crystal, symmetry, case, functional, electronic DOS in a window of about ±0.2 eV centered on the Fermi energy [states/eV per atom], direction-averaged in-plane stress σ_ip (positive for tension) [GPa]
Cd2AuZn3, R-3m, +2% biaxial strain in the (0001) plane, PBEsol, 0.234, 2.390